Within TASK, LaCrO3 [R-3c] (remark: not the ground state) is found to have a computed bandgap energy of 1.07 eV. When LaCrO3 (Pnma) is measured, the band gap is 3.21 eV (powder). Pb2SnS3 [Imm2, orthorhombic] was studied in HSE06, where its computed bandgap energy equals 0.52 eV. ThCr2Si2-type SmCo2Si2 was studied in PBEsol, where its computed bandgap energy equals 0.00 eV. KBaBi [P63/mmc, hexagonal] was studied in HSE06, where its computed bandgap energy equals 0.32 eV. Within PBEsol, a (100) slab of copper cadmium germanium sulfide [I-42m, tetragonal] (d_slab = 10.9 Å) is found to have a computed bandgap energy of 0.85 eV. In experiments on bulk Cu2CdGeS4 (orthorhombic, Pmn21), the band gap is 2.05 eV. Within HISS, a (110) slab of CsFe2Se3 [Cmcm, orthorhombic] (d_slab = 14.8 Å) is found to have a computed bandgap energy of 0.00 eV. NaLiCa2In2F12 [P3, trigonal] was studied in GW (G₀W₀@HSE06), where its computed bandgap energy equals 8.67 eV. A (11-20) slab of CaAl2Si2-type BaMg2As2 (d_slab = 6.7 Å) was studied in HSE06, where its computed bandgap energy equals 1.28 eV.